Calculated properties

GdNi₂Al₃ (space group P6/mmm, no. 191) | r2SCAN meta-GGA (remark: the magnetic order is undecided) | net spin moment 0.41 Bohr magnetons per atom
Ta₄Fe₄Si₇ (space group I4/mmm, no. 139) | r2SCAN+rVV10 | net spin moment 0.00 Bohr magnetons per atom
TaPt₄ (space group I4/m, no. 87) | r2SCAN+rVV10 | net spin moment 0.00 Bohr magnetons per atom
GaO (space group Imm2) | r2SCAN+rVV10 | net spin moment 0.00 Bohr magnetons per atom
CoIr₈ (space group I4/mmm, no. 139) | r2SCAN meta-GGA | net spin moment 0.00 Bohr magnetons per atom
Cr₄Al₁₃Si₄ (space group F4̄3m, no. 216) | r2SCAN meta-GGA | net spin moment 0.11 Bohr magnetons per atom
Cu₅Al (space group C2/m, no. 12) | r2SCAN meta-GGA | net spin moment 0.00 Bohr magnetons per atom
Ca₂HgN (space group P6₃/mmc, no. 194) | r2SCAN meta-GGA | net spin moment 0.00 Bohr magnetons per atom
ZnPo (space group F-43m) | r2SCAN meta-GGA | net spin moment 0.00 Bohr magnetons per atom
BiTa2O6F (space group Imma) | r2SCAN+rVV10 | net spin moment 0.00 Bohr magnetons per atom
IrCd (space group Pm3̄m, no. 221) | r2SCAN meta-GGA | net spin moment 0.00 Bohr magnetons per atom
Pd₆Cu₇ (space group I4/mmm, no. 139) | r2SCAN meta-GGA | net spin moment 0.00 Bohr magnetons per atom
Hf₆MnRu₅ (space group Immm, no. 71) | r2SCAN meta-GGA | net spin moment 0.00 Bohr magnetons per atom
ordered Mg₀.₅Hg₀.₃₇₅Zn₀.₁₂₅SiP₂ (space group I4̄, no. 82) | r2SCANh | net spin moment 0.00 Bohr magnetons per atom
SrSnF₆ (space group Fm3̄m, no. 225) | r2SCAN0 | net spin moment 0.00 Bohr magnetons per atom
CaZrGeO₅ (space group P1̄, no. 2) | r2SCAN+rVV10 | net spin moment 0.00 Bohr magnetons per atom
BaCaNdBiO6 (space group P-1) | r2SCAN meta-GGA (remark: 4f moments left out) | net spin moment 0.00 Bohr magnetons per atom
RbGdW₂O₈ (space group C2/c, no. 15) | r2SCAN+U+rVV10 (remark: the magnetic order is undecided) | net spin moment 0.00 Bohr magnetons per atom
BaRh3As2 (space group C2/m) | r2SCAN meta-GGA | net spin moment 0.00 Bohr magnetons per atom
YMgHg2 (space group Fm-3m) | r2SCAN meta-GGA | net spin moment 0.00 Bohr magnetons per atom
LaLuIr₄ (space group F4̄3m, no. 216) | r2SCAN meta-GGA | net spin moment 0.00 Bohr magnetons per atom
TlAg₇Zn₁₆B₈O₃₂ (space group I4̄2m, no. 121) | r2SCANh | net spin moment 0.00 Bohr magnetons per atom
Bi2Mn13Al4Si2O28 (space group C2/m) | r2SCAN+U (remark: the magnetic order is undecided) | net spin moment 0.10 Bohr magnetons per atom
CsCrO₃Cl (space group P2₁/c, no. 14) | r2SCAN+rVV10 | net spin moment 0.00 Bohr magnetons per atom